Computed values

Within r²SCAN+rVV10, trihydrido(trimethylamine)aluminium adsorbed on amorphous SiO2 film surface with an areal OH density of 4.1/nm² (simulation cell cross-section 1.45 nm²) (remark: one patch of a glass that a learned potential made; the slab has a lower form) is found to have a shift in the slab cell's dipole moment caused by adsorption (positive end towards vacuum counted as positive) of -0.08 e Å, a zero-point vibrational energy correction to E_ads of 0.07 eV and a harmonic-limit adsorption entropy at 250 °C, 1 bar of -165 J/(mol K).

Within r²SCAN+rVV10, tricarbonyl(2,3-dimethylbutadiene)ruthenium adsorbed on hydroxylated monoclinic HfO2(-111), with 2.3 terminal OH and 2.3 bridging OH per nm² (1.31 nm² cell) is found to have a shift in the slab cell's dipole moment caused by adsorption (positive end towards vacuum counted as positive) of 0.51 e Å, a zero-point vibrational energy correction to E_ads of 0.04 eV and a harmonic-limit adsorption entropy at 250 °C, 1 bar of -210 J/(mol K).